Relaxed structures from a DFT study of Al on Ga's site at the As core of the 30° Shockley partial in GaAs (F-43m)

They can include metastable forms and reference structures, such as a clean host or a free molecule. Learned potentials proposed many of the starting structures, and made any amorphous part.

The defect in the dipole's cell (AlAs288Ga287), relaxed in r2SCAN:
576
Lattice="21.4436 -19.6645 0.9696 20.3312 19.6645 -0.8532 0 0 16.0337" pbc="T T T"
As 12.495 9.408 -0.36
Ga 28.723 10.223 -0.287
As 17.196 6.133 -0.183
As 24.151 6.121 -0.152
Ga 19.517 6.941 -0.151
Ga 26.457 6.935 -0.206
As 19.489 9.394 -0.164
As 26.427 9.386 -0.21
Ga 14.83 10.216 -0.233
Ga 21.806 10.206 -0.158
As 14.856 12.676 -0.206
Ga 24.116 13.477 -0.151
As 21.913 2.85 -0.072
Ga 17.261 3.682 -0.118
Ga 24.218 3.668 -0.098
As 21.806 12.661 -0.123
Ga 17.188 13.488 -0.132
As 24.138 15.931 -0.076
Ga 22.025 0.398 0.045
As 17.252 15.943 -0.047
Ga 19.583 16.777 -0.02
As 12.969 -0.456 0.142
Ga 15.214 0.415 0.054
Ga 26.861 -2.859 0.236
Ga 12.988 -2.918 0.287
As 29.294 -6.936 0.401
As 31.643 -3.585 0.395
Ga 10.73 -6.306 0.469
Ga 31.623 -6.067 0.495
As 10.758 -3.896 0.476
As 8.392 -7.008 0.596
Ga 6.1 -2.901 0.72
Ga 34 -2.807 0.861
As 6.14 -0.426 0.858
Ga 3.902 0.443 0.966
As 41.225 -0.424 1.099
Ga 38.935 0.411 1.16
As 4.219 2.886 1.203
As 34.163 -0.365 1.278
Ga 6.578 3.688 1.265
As 6.637 6.146 1.37
Ga 34.489 3.747 1.505
As 34.526 6.189 1.535
Ga 8.983 6.933 1.559
Ga 11.329 10.256 1.617
As 11.424 2.813 1.689
As 32.19 2.994 1.674
As 13.689 6.131 1.722
Ga 29.908 6.995 1.671
As 29.891 9.434 1.693
As 9.582 -0.621 1.764
Ga 13.741 3.674 1.798
Ga 27.68 3.677 1.849
As 27.622 6.133 1.79
Ga 16.017 6.946 1.805
As 16.001 9.402 1.785
As 22.962 9.388 1.842
Ga 18.327 10.213 1.838
Ga 25.271 10.2 1.804
As 25.264 12.652 1.835
As 18.433 2.857 1.91
As 25.382 2.854 1.91
Ga 20.746 3.67 1.92
As 20.68 6.122 1.861
Ga 22.993 6.935 1.852
As 18.34 12.669 1.874
Ga 20.66 13.487 1.893
As 23.219 -0.421 2.048
As 30.043 -0.409 1.954
Ga 25.52 0.401 2.009
As 20.71 15.943 1.977
Ga 23.026 16.774 1.958
As 16.277 -0.415 2.114
Ga 11.765 0.398 2.074
Ga 18.576 0.408 2.069
As 18.73 -16.789 2.208
Ga 21.042 -15.958 2.175
As 21.043 -3.686 2.19
Ga 16.409 -2.868 2.217
Ga 23.355 -2.871 2.192
As 21.106 -13.502 2.251
Ga 16.498 -12.67 2.311
Ga 23.425 -12.684 2.261
As 16.502 -10.22 2.335
As 23.449 -10.228 2.289
Ga 18.811 -9.406 2.29
Ga 25.774 -9.414 2.333
As 18.789 -6.953 2.273
As 25.767 -6.957 2.306
Ga 21.101 -6.139 2.257
As 14.117 -3.704 2.307
As 28.052 -3.679 2.284
Ga 30.373 -2.821 2.321
Ga 14.156 -6.158 2.352
Ga 28.093 -6.135 2.378
Ga 9.557 -3.01 2.407
Ga 32.17 0.654 2.376
As 30.449 -10.257 2.484
Ga 11.876 -9.442 2.466
As 11.862 -6.999 2.495
As 32.794 -6.933 2.535
Ga 7.234 -6.201 2.614
As 7.252 -3.756 2.669
Ga 7.491 0.416 2.746
Ga 35.136 -6.149 2.757
As 35.191 -3.692 2.843
Ga 37.547 -2.89 2.937
As 2.834 -0.425 2.975
Ga 0.549 0.42 3.036
As 37.791 -0.436 3.146
Ga 35.508 0.366 3.243
As 7.799 2.829 3.255
As 35.617 2.856 3.459
Al 10.167 3.582 3.62
As 10.164 6.067 3.594
Ga 33.379 6.988 3.56
As 12.495 9.407 3.65
Ga 31.084 3.846 3.689
As 31.05 6.261 3.679
Ga 12.49 6.934 3.699
Ga 28.737 10.223 3.718
As 14.927 2.854 3.846
As 28.841 2.86 3.841
As 17.19 6.126 3.826
Ga 26.465 6.946 3.799
As 19.491 9.393 3.844
As 26.432 9.398 3.797
Ga 14.827 10.221 3.777
As 14.847 12.683 3.806
As 21.917 2.853 3.934
Ga 17.254 3.672 3.894
Ga 24.22 3.669 3.908
As 24.159 6.123 3.854
Ga 19.513 6.938 3.858
Ga 21.808 10.209 3.85
As 21.817 12.666 3.884
Ga 17.179 13.488 3.882
Ga 24.131 13.486 3.856
As 24.182 15.946 3.93
Ga 22.061 0.402 4.042
Ga 28.913 0.379 3.979
As 17.235 15.944 3.974
Ga 19.562 16.775 3.994
As 19.766 -0.418 4.064
As 26.627 -0.423 4.057
Ga 15.057 0.41 4.088
As 22.184 -16.783 4.173
Ga 17.578 -15.964 4.23
Ga 24.513 -15.951 4.184
As 17.577 -3.69 4.217
As 24.53 -3.692 4.22
Ga 19.879 -2.869 4.185
As 12.732 -0.436 4.197
As 17.639 -13.505 4.298
As 24.583 -13.497 4.269
Ga 19.949 -12.684 4.264
Ga 26.915 -12.683 4.332
As 19.965 -10.227 4.292
Ga 22.281 -9.411 4.289
As 15.328 -6.964 4.34
As 22.265 -6.956 4.271
Ga 17.631 -6.142 4.279
Ga 24.586 -6.145 4.295
Ga 12.941 -2.885 4.3
Ga 26.848 -2.867 4.253
As 13.05 -10.241 4.437
As 26.95 -10.222 4.351
Ga 15.349 -9.412 4.351
As 29.298 -6.932 4.409
As 31.66 -3.583 4.399
Ga 29.285 -9.405 4.46
Ga 10.671 -6.142 4.487
Ga 31.629 -6.065 4.5
As 10.638 -3.662 4.5
As 8.384 -6.993 4.603
Ga 6.17 -2.902 4.722
As 6.417 -0.438 4.817
Ga 34.041 -2.845 4.854
Ga 4.091 0.417 4.938
Ga 32.256 0.649 4.86
As 41.153 -0.425 5.128
Ga 38.866 0.415 5.202
As 4.249 2.874 5.202
As 34.38 -0.431 5.274
Ga 6.595 3.679 5.257
As 6.648 6.141 5.365
Ga 34.511 3.752 5.484
As 34.535 6.193 5.543
As 32.228 2.974 5.637
Ga 8.989 6.934 5.556
Ga 11.329 10.258 5.626
As 11.386 2.783 5.713
As 13.676 6.114 5.734
Ga 29.903 7.004 5.709
As 29.889 9.441 5.714
Ga 13.725 3.651 5.817
Ga 27.67 3.682 5.828
As 27.617 6.137 5.798
Ga 16.009 6.936 5.814
As 15.998 9.395 5.791
As 22.961 9.386 5.85
Ga 18.325 10.207 5.845
Ga 25.27 10.196 5.813
As 25.258 12.646 5.849
As 30.243 -0.352 5.948
As 18.439 2.857 5.916
As 25.375 2.854 5.919
Ga 20.75 3.67 5.927
As 20.682 6.122 5.868
Ga 22.995 6.933 5.857
As 18.343 12.664 5.878
Ga 20.663 13.486 5.896
Ga 18.594 0.408 6.041
Ga 25.482 0.401 6.047
As 20.718 15.942 5.974
Ga 23.034 16.78 5.951
As 16.303 -0.421 6.06
As 23.192 -0.424 6.075
As 18.716 -16.787 6.221
Ga 21.032 -15.955 6.187
As 21.039 -3.687 6.205
Ga 16.411 -2.873 6.21
Ga 23.351 -2.874 6.204
As 21.101 -13.5 6.261
Ga 16.504 -12.667 6.318
Ga 23.42 -12.676 6.271
As 16.504 -10.217 6.347
As 23.45 -10.221 6.297
Ga 18.812 -9.405 6.302
Ga 25.776 -9.406 6.343
As 18.787 -6.953 6.288
As 25.775 -6.948 6.314
Ga 14.161 -6.162 6.346
Ga 21.099 -6.14 6.269
As 14.119 -3.709 6.285
As 28.075 -3.66 6.289
Ga 30.401 -2.784 6.319
Ga 11.628 0.383 6.273
Ga 11.876 -9.445 6.441
As 11.865 -7.003 6.436
Ga 28.104 -6.121 6.384
As 30.451 -10.256 6.491
As 32.79 -6.931 6.546
Ga 7.228 -6.214 6.633
Ga 9.524 -3.008 6.625
As 7.226 -3.774 6.715
Ga 35.131 -6.146 6.777
As 35.176 -3.688 6.879
As 2.872 -0.417 6.914
Ga 7.351 0.437 6.947
Ga 37.527 -2.878 6.958
Ga 0.582 0.421 6.991
As 37.707 -0.418 7.202
As 9.517 -0.614 7.255
Ga 35.411 0.444 7.334
As 7.758 2.856 7.287
As 35.6 2.901 7.48
Ga 10.15 3.605 7.633
As 10.155 6.085 7.605
Ga 33.372 6.993 7.567
Ga 31.086 3.727 7.674
As 31.07 6.18 7.677
Ga 12.489 6.936 7.709
As 12.495 9.408 7.657
Ga 28.723 10.223 7.73
As 28.813 2.884 7.839
As 17.196 6.133 7.833
Ga 26.458 6.935 7.811
As 26.427 9.386 7.807
Ga 14.83 10.216 7.784
As 14.856 12.676 7.811
Ga 29 0.439 7.912
As 14.949 2.853 7.852
As 21.913 2.85 7.945
Ga 17.262 3.682 7.899
Ga 24.218 3.669 7.919
As 24.151 6.121 7.864
Ga 19.517 6.941 7.866
As 19.489 9.394 7.853
Ga 21.806 10.206 7.859
As 21.806 12.661 7.894
Ga 17.188 13.488 7.885
Ga 24.116 13.477 7.866
As 24.138 15.931 7.941
As 26.7 -0.411 8.033
As 17.253 15.943 7.97
Ga 19.583 16.778 7.997
As 19.724 -0.416 8.082
Ga 15.216 0.414 8.07
Ga 22.025 0.398 8.062
As 22.193 -16.783 8.172
Ga 17.579 -15.959 8.246
Ga 24.522 -15.954 8.182
As 17.561 -3.686 8.228
As 24.541 -3.685 8.226
Ga 19.866 -2.867 8.195
As 12.971 -0.456 8.159
As 17.638 -13.501 8.31
As 24.587 -13.499 8.268
Ga 19.949 -12.682 8.275
Ga 26.921 -12.694 8.333
As 19.969 -10.226 8.301
Ga 22.284 -9.409 8.299
As 22.272 -6.954 8.279
Ga 17.619 -6.139 8.29
Ga 24.592 -6.139 8.302
Ga 12.988 -2.918 8.304
Ga 26.861 -2.859 8.253
As 13.028 -10.221 8.446
As 26.951 -10.23 8.357
Ga 15.337 -9.412 8.36
As 15.312 -6.96 8.352
As 29.295 -6.936 8.418
As 31.643 -3.585 8.411
Ga 29.284 -9.41 8.468
Ga 10.73 -6.306 8.486
Ga 31.623 -6.067 8.512
As 10.758 -3.896 8.493
As 8.392 -7.008 8.612
Ga 6.101 -2.901 8.736
Ga 34 -2.807 8.877
As 6.141 -0.426 8.876
Ga 3.903 0.443 8.983
As 41.225 -0.424 9.115
Ga 38.935 0.412 9.176
As 4.221 2.886 9.22
As 34.163 -0.365 9.295
Ga 6.582 3.689 9.284
As 6.637 6.146 9.386
Ga 34.489 3.746 9.522
As 34.526 6.189 9.552
Ga 8.982 6.931 9.574
Ga 11.329 10.255 9.634
As 11.427 2.81 9.7
As 32.19 2.994 9.691
As 13.69 6.132 9.739
Ga 29.908 6.994 9.688
As 29.892 9.434 9.71
As 9.583 -0.622 9.781
Ga 13.743 3.676 9.815
As 27.622 6.133 9.807
Ga 16.018 6.946 9.823
As 16.002 9.402 9.802
Ga 25.271 10.2 9.82
As 18.433 2.857 9.927
As 25.382 2.854 9.927
Ga 20.746 3.67 9.937
Ga 27.68 3.677 9.866
As 20.68 6.123 9.878
Ga 22.993 6.935 9.869
As 22.962 9.388 9.859
Ga 18.327 10.213 9.855
As 18.341 12.669 9.891
As 25.263 12.652 9.851
Ga 20.66 13.487 9.91
As 30.043 -0.409 9.971
Ga 25.52 0.401 10.025
As 20.711 15.943 9.993
Ga 23.026 16.774 9.975
As 16.278 -0.415 10.131
As 23.219 -0.421 10.065
Ga 11.766 0.397 10.092
Ga 18.576 0.408 10.086
As 18.731 -16.789 10.225
Ga 21.042 -15.958 10.192
As 21.043 -3.686 10.207
Ga 16.409 -2.868 10.233
Ga 23.355 -2.871 10.209
As 21.106 -13.502 10.268
Ga 16.498 -12.67 10.328
Ga 23.426 -12.684 10.278
As 23.449 -10.228 10.306
Ga 18.811 -9.406 10.307
Ga 25.774 -9.414 10.349
As 18.789 -6.953 10.29
As 25.767 -6.957 10.323
Ga 21.101 -6.139 10.274
As 14.117 -3.704 10.324
As 28.052 -3.679 10.301
Ga 30.373 -2.822 10.337
As 16.502 -10.22 10.351
Ga 14.156 -6.158 10.369
Ga 28.093 -6.135 10.395
Ga 9.557 -3.01 10.424
Ga 32.17 0.654 10.393
As 30.45 -10.258 10.501
Ga 11.876 -9.442 10.483
As 11.862 -6.999 10.512
As 32.794 -6.933 10.552
Ga 7.234 -6.202 10.631
As 7.251 -3.757 10.686
Ga 35.136 -6.149 10.774
Ga 7.494 0.415 10.763
As 35.191 -3.692 10.859
Ga 37.547 -2.89 10.954
As 2.834 -0.425 10.992
Ga 0.549 0.42 11.052
As 37.791 -0.436 11.163
Ga 35.508 0.366 11.26
As 7.796 2.828 11.276
As 35.617 2.855 11.476
Ga 10.17 3.588 11.626
As 10.164 6.073 11.612
Ga 33.379 6.988 11.577
Ga 31.084 3.846 11.706
As 31.05 6.261 11.696
Ga 12.493 6.932 11.717
As 12.495 9.407 11.666
Ga 28.737 10.222 11.735
As 17.19 6.126 11.843
Ga 26.465 6.946 11.816
As 26.432 9.398 11.814
Ga 14.827 10.221 11.794
As 14.847 12.683 11.823
As 14.927 2.855 11.863
As 28.841 2.86 11.858
Ga 17.253 3.672 11.911
Ga 24.22 3.669 11.925
As 24.159 6.123 11.871
Ga 19.513 6.938 11.875
As 19.49 9.393 11.861
Ga 21.808 10.209 11.867
As 21.817 12.666 11.901
Ga 17.18 13.488 11.898
Ga 24.131 13.486 11.873
As 24.182 15.946 11.946
Ga 28.913 0.379 11.996
As 21.917 2.853 11.95
As 17.235 15.944 11.991
Ga 19.562 16.775 12.011
As 19.766 -0.418 12.081
As 26.627 -0.423 12.074
Ga 15.057 0.411 12.104
Ga 22.061 0.402 12.059
As 22.184 -16.783 12.19
Ga 17.578 -15.964 12.247
Ga 24.513 -15.952 12.201
As 17.577 -3.69 12.234
As 24.531 -3.693 12.237
Ga 19.879 -2.869 12.202
As 12.732 -0.435 12.216
As 17.639 -13.505 12.315
As 24.584 -13.497 12.286
Ga 19.949 -12.684 12.28
Ga 26.916 -12.684 12.349
As 19.965 -10.227 12.309
Ga 22.281 -9.411 12.306
As 22.265 -6.956 12.288
Ga 17.631 -6.142 12.296
Ga 24.586 -6.145 12.312
Ga 12.94 -2.884 12.317
Ga 26.849 -2.867 12.27
As 26.95 -10.223 12.368
Ga 15.349 -9.413 12.367
As 15.328 -6.964 12.357
As 29.299 -6.933 12.425
As 31.66 -3.583 12.416
As 13.05 -10.241 12.454
Ga 29.285 -9.406 12.477
Ga 10.671 -6.143 12.504
Ga 31.629 -6.066 12.517
As 10.637 -3.663 12.517
As 8.384 -6.994 12.62
Ga 6.17 -2.902 12.739
As 6.416 -0.438 12.834
Ga 34.041 -2.845 12.87
Ga 32.256 0.649 12.877
Ga 4.09 0.417 12.955
As 41.153 -0.425 13.145
Ga 38.865 0.415 13.219
As 4.249 2.874 13.219
As 34.38 -0.432 13.291
Ga 6.596 3.678 13.277
As 6.647 6.139 13.382
Ga 34.511 3.752 13.501
As 34.535 6.192 13.56
Ga 8.987 6.931 13.576
Ga 11.329 10.257 13.642
As 11.384 2.787 13.732
As 32.228 2.974 13.654
Ga 29.903 7.004 13.726
As 29.889 9.441 13.731
Ga 13.723 3.651 13.833
Ga 27.67 3.682 13.844
As 13.677 6.114 13.752
As 27.617 6.137 13.815
Ga 16.01 6.936 13.831
As 15.998 9.395 13.807
Ga 25.27 10.196 13.83
As 18.438 2.857 13.933
As 25.375 2.854 13.936
Ga 20.75 3.67 13.943
As 20.682 6.122 13.885
Ga 22.994 6.933 13.874
As 22.961 9.386 13.867
Ga 18.326 10.208 13.862
As 25.258 12.646 13.866
As 18.343 12.664 13.895
Ga 20.663 13.486 13.913
As 30.243 -0.352 13.965
As 20.718 15.942 13.991
Ga 23.034 16.78 13.968
As 16.302 -0.421 14.078
As 23.192 -0.424 14.092
Ga 18.593 0.408 14.058
Ga 25.482 0.401 14.064
As 18.716 -16.787 14.237
Ga 21.031 -15.955 14.204
As 21.039 -3.687 14.222
Ga 16.411 -2.873 14.227
Ga 23.351 -2.874 14.221
As 21.101 -13.5 14.278
Ga 16.504 -12.667 14.335
Ga 23.421 -12.676 14.288
As 23.45 -10.221 14.314
Ga 18.811 -9.405 14.319
As 18.787 -6.953 14.305
As 25.776 -6.948 14.331
Ga 21.099 -6.14 14.286
As 14.119 -3.71 14.301
As 28.075 -3.66 14.306
Ga 30.402 -2.784 14.336
Ga 11.625 0.386 14.29
As 16.504 -10.217 14.364
Ga 25.777 -9.407 14.36
Ga 14.161 -6.162 14.362
Ga 28.105 -6.121 14.401
As 30.451 -10.258 14.507
Ga 11.876 -9.445 14.458
As 11.865 -7.004 14.453
As 32.79 -6.932 14.563
Ga 9.524 -3.009 14.642
Ga 7.228 -6.214 14.65
As 7.226 -3.774 14.732
Ga 35.13 -6.147 14.794
As 35.176 -3.688 14.895
As 2.871 -0.417 14.93
Ga 37.527 -2.878 14.975
Ga 0.582 0.421 15.008
Ga 7.351 0.436 14.963
As 37.707 -0.418 15.219
As 9.516 -0.615 15.272
As 7.759 2.855 15.305
Ga 35.411 0.444 15.351
As 35.6 2.901 15.497
As 10.155 6.085 15.624
Ga 33.372 6.993 15.584
Ga 10.15 3.605 15.65
Ga 31.086 3.727 15.691
As 31.07 6.18 15.694
Ga 12.489 6.935 15.726
Ga 29 0.439 15.929
As 14.948 2.853 15.87
As 28.813 2.884 15.856
As 26.7 -0.411 16.05
As 19.723 -0.416 16.098
As 22.192 -16.783 16.188
Ga 24.52 -15.954 16.198
As 17.561 -3.686 16.245
As 24.541 -3.685 16.243
Ga 19.865 -2.868 16.211
Ga 17.579 -15.959 16.263
As 17.638 -13.501 16.327
As 24.587 -13.499 16.285
Ga 19.949 -12.682 16.292
As 19.969 -10.226 16.318
Ga 22.284 -9.409 16.316
As 22.271 -6.954 16.296
Ga 17.619 -6.139 16.307
Ga 24.592 -6.139 16.319
Ga 26.922 -12.695 16.351
As 26.951 -10.231 16.374
Ga 15.337 -9.412 16.377
As 15.312 -6.96 16.369
As 13.028 -10.221 16.463
Ga 29.284 -9.41 16.484
